DFT results

AlIn3 (P63/mmc) by PET-MAD-S 1.6 (machine-learned potential) (remark: doubtful: the cell and its end members may not have kept one structure) → alloy formation energy referenced to the P63/mmc phases of aluminum and indium 123.6 meV per atom
ordered Al0.375In0.625 (Amm2) by PET-MAD-S 1.6 (machine-learned potential) (remark: doubtful: the cell and its end members may not have kept one structure) → alloy formation energy referenced to the P63/mmc phases of aluminum and indium 160.2 meV per atom